Calculated properties

Task: estimate the r2SCAN result for normal-density amorphous SiO₂ prepared by bond switching with a single Co interstitial (charge state q = +3, lowest-energy site per supercell, averaged over supercells) (remark: the glass is a bond-switching model; charge or spin leaves the guest in some cells).
Answer: Bader charge of Co 1.57 e and net spin moment 4 μB

Task: estimate the r2SCAN result for the Co_{Al} defect in rhodium aluminide (Pm-3m).
Answer: Bader charge of Co 0.42 e, magnetic moment of Co 2.05 μB, relaxation volume -0.2 Å³, shortest Co-Rh distance 2.61 Å and shortest Co-Al distance 2.94 Å

Task: estimate the r2SCAN result for vacancy-mediated cobalt diffusion in nickel disilicide (Fm-3m) (from substitutional Co on the Si sublattice plus an Si vacancy, the most stable pair having Co on an Ni site).
Answer: Bader charge of Co (in the lowest state) -1.06 e, magnetic moment of Co (in the lowest state) 0 μB, relaxation volume (in the lowest state) -18.4 Å³, shortest Co-Si distance (in the lowest state) 2.24 Å and shortest Co-Ni distance (in the lowest state) 2.54 Å

Task: estimate the r²SCAN on r²SCAN+rVV10 geometries result for a surface Co atom (bonded to 9 Co, and to C of the adsorbate; level with the adsorbate-free surface's top heavy atom; one of 2 alike) beside the adsorbed product of the step ZnEt2 → ZnEt* + Et* on bare Co(0001) (coverage 1.19 per nm²) (remark: the product may have lower forms).
Answer: Bader charge of Co (ground state) 0.10 e, Bader charge of Co (with the core hole, counting its charge) -0.02 e, local spin moment of Co (ground state) 1.80 μB and local spin moment of Co (with the core hole) 0.48 μB

Task: estimate the r²SCAN on r²SCAN+rVV10 geometries result for a Co atom (bonded to 7 C, and to Ga of the surface) of intact adsorbed CoCp(CO)2 on bare GaAs(110) (coverage 0.74 per nm²) (remark: less sure, as electrons probably drifted into a level that the hole pulls down).
Answer: Bader charge of Co (with the core hole, counting its charge) 0.44 e and adsorbate's gain of Bader electrons with the core hole (which overstates the charge transfer) 0.44

Task: estimate the r2SCAN result for migration of the cobalt interstitial in zirconium disilicide (Cmcm) (unit cell chosen so that c < a < b).
Answer: Bader charge of Co (in the lowest state) -1.28 e, magnetic moment of Co (in the lowest state) 0 μB, relaxation volume (in the lowest state) 7.6 Å³ and shortest Co-Si distance (in the lowest state) 2.20 Å

Q: What does r2SCAN give for the Coᵢ defect in trimolybdenum silicide (Pm-3n)?
A: The Bader charge of Co is -0.84 e, the magnetic moment of Co is 0 μB, the relaxation volume is 16.2 Å³, the shortest Co-Mo distance is 2.17 Å and the shortest Co-Si distance is 2.24 Å.

Q: What does r²SCAN on r²SCAN+rVV10 geometries give for a Co atom (bonded to N and 3 C, and to 3 Ru of the surface) of intact adsorbed Co(CO)3(NO) on Ru(0001), with a quarter layer of O in hcp hollows (2×2) (coverage 0.99 per nm²)?
A: The Bader charge of Co (ground state) is 0.68 e, the Bader charge of Co (with the core hole, counting its charge) is 0.50 e and the adsorbate's gain of Bader electrons with the core hole (which overstates the charge transfer) is 0.96.